Calculated properties

| compound | symmetry | theory | result |
|---|---|---|---|
| Mg6Pd2Au | P-3m1 | r2SCAN | Pd 4d PDOS at EF (states/eV/Pd atom) 0.13; Au 5d PDOS at EF (states/eV/Au atom) 0.049 |
| Sc₄SnSbN₂ | P6̄m2 | r2SCAN | Sc 3d PDOS at EF (states/eV/Sc atom) 0.79; Sn 5s PDOS at EF (states/eV/Sn atom) 0.017; Sn 5p PDOS at EF (states/eV/Sn atom) 0.17; Sb 5s PDOS at EF (states/eV/Sb atom) 0.021; Sb 5p PDOS at EF (states/eV/Sb atom) 0.48; N 2p PDOS at EF (states/eV/N atom) 0.045 |
| Pd₅Au₂Al | I4/mmm | r2SCAN | Pd 4d PDOS at EF (states/eV/Pd atom) 1.00; Au 5d PDOS at EF (states/eV/Au atom) 0.19; Al 3p PDOS at EF (states/eV/Al atom) 0.098 |
| Co2Ni5Pd4 | C2/m | r2SCAN | Co 3d PDOS at EF (states/eV/Co atom) 1.12; Ni 3d PDOS at EF (states/eV/Ni atom) 0.93; Pd 4d PDOS at EF (states/eV/Pd atom) 0.47 |
| Cr₂Ni₃Pt₃ | Pmmm | r2SCAN | Cr 3d PDOS at EF (states/eV/Cr atom) 1.10; Ni 3d PDOS at EF (states/eV/Ni atom) 1.57; Pt 5d PDOS at EF (states/eV/Pt atom) 0.58 |
| Ca₅In₄Ge | P4/mmm | r2SCAN | Ca 3d PDOS at EF (states/eV/Ca atom) 0.28; In 5s PDOS at EF (states/eV/In atom) 0.048; In 5p PDOS at EF (states/eV/In atom) 0.45; Ge 4s PDOS at EF (states/eV/Ge atom) 0.042; Ge 4p PDOS at EF (states/eV/Ge atom) 0.60 |
| Sc₂Rh₄GaSn | R3̄m | r2SCAN | Sc 3d PDOS at EF (states/eV/Sc atom) 0.38; Rh 4d PDOS at EF (states/eV/Rh atom) 0.85; Ga 4s PDOS at EF (states/eV/Ga atom) 0.016; Ga 4p PDOS at EF (states/eV/Ga atom) 0.39; Sn 5s PDOS at EF (states/eV/Sn atom) 0.015; Sn 5p PDOS at EF (states/eV/Sn atom) 0.62 |
| CaBi₂ | I4₁/amd | r2SCAN+rVV10 | Ca 3d PDOS at EF (states/eV/Ca atom) 0.13; Bi 6s PDOS at EF (states/eV/Bi atom) 0.025; Bi 6p PDOS at EF (states/eV/Bi atom) 0.33 |
| CaRh₂Zn₃ | P6/mmm | r2SCAN | Ca 3d PDOS at EF (states/eV/Ca atom) 0.19; Rh 4d PDOS at EF (states/eV/Rh atom) 0.30; Zn 3d PDOS at EF (states/eV/Zn atom) 0.008 |
| Ca₂MgCu₄ | I4/mcm | r2SCAN | Ca 3d PDOS at EF (states/eV/Ca atom) 0.40; Cu 3d PDOS at EF (states/eV/Cu atom) 0.061 |
| Pt5Ag7 | Pm | r2SCAN | Pt 5d PDOS at EF (states/eV/Pt atom) 0.63; Ag 4d PDOS at EF (states/eV/Ag atom) 0.050 |
| ScTiP | Pnma | r2SCAN | Sc 3d PDOS at EF (states/eV/Sc atom) 0.52; Ti 3d PDOS at EF (states/eV/Ti atom) 0.68; P 3p PDOS at EF (states/eV/P atom) 0.050 |
| SrPt₃As | I4mm | r2SCAN | Sr 4d PDOS at EF (states/eV/Sr atom) 0.43; Pt 5d PDOS at EF (states/eV/Pt atom) 0.54; As 4s PDOS at EF (states/eV/As atom) 0.10; As 4p PDOS at EF (states/eV/As atom) 0.58 |
| Mg2NiIn2 | Ibam | r2SCAN | Ni 3d PDOS at EF (states/eV/Ni atom) 0.45; In 5s PDOS at EF (states/eV/In atom) 0.11; In 5p PDOS at EF (states/eV/In atom) 0.58 |
| YNbNi | Pmmn | r2SCAN | Y 4d PDOS at EF (states/eV/Y atom) 0.60; Nb 4d PDOS at EF (states/eV/Nb atom) 0.91; Ni 3d PDOS at EF (states/eV/Ni atom) 0.31 |
| Y₃Ni₄Si₄ | Immm | r2SCAN | Y 4d PDOS at EF (states/eV/Y atom) 0.69; Ni 3d PDOS at EF (states/eV/Ni atom) 0.59; Si 3p PDOS at EF (states/eV/Si atom) 0.41 |